Mn_Sc in thortveitite (scandium disilicate) (C2/m) (1-in-6 replacement) was studied in vdW-DF-C09, where its total magnetization of the cell equals 4 μB and its maximum atom-resolved spin moment equals 3.596 μB.
Ir substituting for In in β-InSe (P63/mmc) (1 in 16) was studied in MS0 (remark: doubtful), where its total magnetization of the cell equals 0.222 μB and its maximum atom-resolved spin moment equals 0.128 μB.
Within PBEsol+U+D4, neutral V_Li in Li4NpO5 (lithium neptunium oxide) (I4/m) (calculated in a cell of 30 atoms) is found to have a total magnetization of the cell of 2 μB and a maximum atom-resolved spin moment of 0.973 μB.
Within OFR2, W substituting for Si in Bi2Si3O9 (P63/m) (1 in 6) is found to have a total magnetization of the cell of 1.999 μB and a maximum atom-resolved spin moment of 1.441 μB.
Within DFT-LDA, As_S in InGaSSe (C2/m) (1-in-6 replacement) (remark: doubtful) is found to have a total magnetization of the cell of 0.306 μB and a maximum atom-resolved spin moment of 0.067 μB.
Within GGA-PBEsol, Bi_Sr in Sr2AsI (R-3m) (1-in-14 replacement) (remark: doubtful: the moment doesn't fit the electron count, so bands are partly filled on this k-mesh) is found to have a total magnetization of the cell of 0.836 μB and a maximum atom-resolved spin moment of 0.102 μB.
Neutral V_Cl (next to 3 Mn) in MgMn2Cl6 (magnesium manganese chloride) (C2/m) (calculated in a cell of 36 atoms) was studied in rVV10 (remark: not the ground state), where its total magnetization of the cell equals 39 μB and its maximum atom-resolved spin moment equals 4.425 μB.
Neutral Cl_i in K2NaMnCl6 (potassium sodium manganese chloride) (I4/m) (calculated in a cell of 30 atoms) was studied in r²SCAN+rVV10 (remark: doubtful: the run may have ended in a false, metastable or unconverged electronic or spin state), where its total magnetization of the cell equals 13 μB.
Within HLE16, Fe substituting for Si in akimotoite (MgSiO3) (R-3) (12.5% Fe) is found to have a total magnetization of the cell of 4 μB and a maximum atom-resolved spin moment of 3.623 μB.
Within DFT-LDA, neutral V_K (site 3 of 3) in intermetallic K3NaZn2Sn2 (Pm) (calculated in a cell of 32 atoms) (remark: doubtful) is found to have a total magnetization of the cell of 0.301 μB and a maximum atom-resolved spin moment of 0.091 μB.
Neutral Sc_i in AcScTeO6 (P312) (calculated in a cell of 27 atoms) was studied in LAK (remark: doubtful: the run may have ended in a false, metastable or unconverged electronic or spin state), where its total magnetization of the cell equals 0.000 μB and its maximum atom-resolved spin moment equals 0.000 μB.
O_N in Co8N (cobalt nitride) (Fm-3m) (1-in-4 replacement) was studied in HSE, where its total magnetization of the cell equals 58.25 μB and its maximum atom-resolved spin moment equals 2.098 μB.
N_O (site 2 of 3) in BaCaHf2O6 (barium calcium hafnium oxide) (Imm2) (1-in-18 replacement) was studied in r²SCAN, where its total magnetization of the cell equals 1 μB and its maximum atom-resolved spin moment equals 0.703 μB.
Within r²SCAN+D3(BJ)-ATM, Sb_Ge in Na2TiGeO5 (P4/nmm) (1-in-4 replacement) is found to have a total magnetization of the cell of 1 μB and a maximum atom-resolved spin moment of 0.126 μB.
Zr_Lu (site 2 of 3) in lutetium(III) telluride (R-3) (1-in-12 replacement) was studied in N12 (remark: doubtful), where its total magnetization of the cell equals 0.108 μB and its maximum atom-resolved spin moment equals 0.054 μB.
O substituting for B (6-fold site) in TaFeB (P31m) (1 in 9) was studied in GGA-PBEsol (remark: doubtful), where its total magnetization of the cell equals 1.329 μB.
Eu_Ba in 2H-barium nickelate (P63/mmc) (1-in-6 replacement) was studied in GGA-PBEsol, where its total magnetization of the cell equals 7 μB and its maximum atom-resolved spin moment equals 6.436 μB.
Within DFT-LDA, Te_Ta in M-type lutetium tantalate (C2/c) (1-in-4 replacement) is found to have a total magnetization of the cell of 0.981 μB and a maximum atom-resolved spin moment of 0.193 μB.
A neutral F interstitial in Ba2H3I (P-3m1) (24-atom cell) was studied in optB88-vdW, where its total magnetization of the cell equals 0.966 μB and its maximum atom-resolved spin moment equals 0.444 μB.
Neutral O_i in intermetallic Hf2Fe7 (C2/m) (calculated in a cell of 36 atoms) was studied in HSE, where its total magnetization of the cell equals 67.85 μB and its maximum atom-resolved spin moment equals 3.028 μB.
Within r²SCAN, Ga substituting for C in SiC2N4 (Pn-3m) (1 in 16) is found to have a total magnetization of the cell of 1 μB and a maximum atom-resolved spin moment of 0.279 μB.
Neutral V_O (2-fold site) in glaserite-type Rb3NaRu2O8 (calculated in a cell of 42 atoms) was studied in r²SCAN, where its total magnetization of the cell equals 12 μB and its maximum atom-resolved spin moment equals 1.014 μB.
Mn substituting for Sc in Sc4C3 (I-43d) (1 in 16) was studied in r²SCAN+rVV10, where its total magnetization of the cell equals 4 μB and its maximum atom-resolved spin moment equals 3.116 μB.
Within WC, La_Ba in BaPdNiO4 (barium palladium nickel oxide) (Imma) (1-in-4 replacement) (remark: doubtful: the moment doesn't fit the electron count, so bands are partly filled on this k-mesh) is found to have a total magnetization of the cell of 8.646 μB and a maximum atom-resolved spin moment of 1.458 μB.